{"compound": "GaAlBP₃", "space_group": "#6", "method": "RPBE", "remark": "doubtful: it includes the strain energy of another functional's geometry", "energy of mixing from Ga2BP3 and Al2BP3 in the Pm structure [meV/atom]": 1.556}
{"compound": "Ga₆TeSe₂S₃", "system": "freestanding sheet", "method": "r2SCAN", "remark": "doubtful: the cell and its end members may not have kept one structure", "energy of mixing from Ga2SeS and Ga2TeS as such sheets [meV/atom]": -3.489}
{"compound": "Fe2Pt3Ni", "space_group": "P2/m", "system": "(001) surface, 19.8 Å film", "method": "PBE", "mean distance to the nearest neighbour [Å]": 2.652, "distance between the film's outermost nuclei [Å]": 17.51, "shortest distance between two atoms [Å]": 2.625}
{"compound": "Ag", "system": "(111) film, about 9 Å thick, with Fe for the outermost Ag", "method": "WC", "density of states within about 0.2 eV of the Fermi level [states/eV per atom]": 1.310, "spin polarisation near the Fermi level [%]": -75.92, "largest spin moment on one atom [μB]": 3.055}
{"compound": "tantalum vanadium nitride Ta₂VN₃", "space_group": "#143", "method": "PET-OMAD-S (machine-learned potential)", "elastic constant C44 [GPa]": 192.5}
{"compound": "theophrastite (H₂NiO₂)", "system": "freestanding sheet, number of layers: 1", "method": "LDA", "cleavage energy [J/m2]": 1.09}
{"compound": "Cs₄PBr", "space_group": "#166", "method": "PET-OMat-S (machine-learned potential)", "shear modulus (Hill average) [GPa]": 3.51, "Young's modulus (Hill average) [GPa]": 9.09, "elastic constant C11 [GPa]": 12.73, "elastic constant C12 [GPa]": 5.86, "elastic constant C13 [GPa]": 4.81, "elastic constant C33 [GPa]": 10.52}
{"compound": "intermetallic MoRu", "space_group": "#187", "system": "(112̄0) face, 5.5 Å thick layer", "method": "r2SCAN", "work function [eV]": 4.37}
{"compound": "Si₂CGe", "space_group": "#31", "system": "(1 0 0) face, 10.2 Å thick layer", "method": "PET-OMat-S (machine-learned potential)", "surface energy [J/m2]": 0.97}
{"compound": "hexagonal GaS", "system": "freestanding sheet, layer count 2", "method": "GLLB-SC", "computed smallest direct gap [eV]": 3.611, "lab value": "bulk GaS (hexagonal layered, P63/mmc): smallest direct gap = 3.1 eV"}
{"compound": "indium gallium selenide In₂GaSe₃", "space_group": "#8", "method": "PET-OMat-S+D3(BJ) (machine-learned potential)", "bulk modulus [GPa]": 28}
{"compound": "lanthanum yttrium scandium oxide La₂YScO₆", "space_group": "#6", "method": "PBE", "density [g/cm³]": 5.029, "mean distance to the nearest neighbour [Å]": 2.159, "lattice constant a [Å]": 6.343, "lattice constant b [Å]": 4.048, "lattice constant c [Å]": 6.757, "β of the conventional cell [°]": 105.0}
{"compound": "gold cobalt arsenide AuCoAs₂", "space_group": "#164", "method": "PBE", "volume [Å³/atom]": 17.2}
{"compound": "CaZnO2", "space_group": "R-3m", "method": "r2SCAN", "volume [Å³/atom]": 11.6}
{"compound": "Ta₂PdS₃Se₃", "system": "freestanding sheet", "method": "PBE", "energy of formation [eV/atom]": -0.76}
{"compound": "orthorhombic PdSi", "system": "(0 1 0) face, 6.9 Å thick layer", "method": "PBE", "work function [eV]": 4.56}
{"compound": "ordered Mg₀.₅Zn₀.₅O", "space_group": "#123", "method": "PBE", "remark": "doubtful: it includes the strain energy of another functional's geometry", "energy of mixing from MgO and ZnO in the Fm-3m structure [meV/atom]": -6.499}
{"compound": "TiCrN2", "space_group": "P4/mmm", "method": "PBEsol", "net moment [μB/atom]": 0.60}
{"compound": "Zn₂Cd₅SSe₆", "space_group": "#160", "method": "HSE06@PBE", "computed widest gap near the Fermi level [eV]": 1.433, "computed gap between filled and empty levels [eV]": 1.433}
{"compound": "intermetallic CuCoAl₂", "space_group": "#123", "method": "PBE", "density of states within about 0.4 eV of the Fermi level [states/eV per atom]": 0.428}
{"compound": "reidite (ZrSiO4)", "space_group": "I41/a", "system": "(001) surface, 7.8 Å film", "method": "rigid-ion Morse (force field)", "surface energy [J/m2]": 1.72}
{"compound": "GaB₃P₄", "space_group": "#215", "system": "neutral vacancy on the Ga sublattice, pure-element reservoirs, 32-atom supercell", "method": "SevenNet-0 (machine-learned potential)", "defect formation energy [eV]": 0.75}
{"compound": "titanium vanadium oxide TiVO₄", "space_group": "#7", "method": "r2SCAN", "density of states within about 0.4 eV of the Fermi level [states/eV per atom]": 0.282, "spin polarisation near the Fermi level [%]": 99.37, "largest spin moment on one atom [μB]": 0.787}
{"compound": "ordered AlAs₀.₅Sb₀.₅", "space_group": "#8", "method": "revPBE+D3", "hole mass (harmonic mean over directions) [m_e]": 0.209}